At the PBEsol level, ZnAl₂SeTe₃ in P1, No. 1 shows a static dielectric constant of 10.7.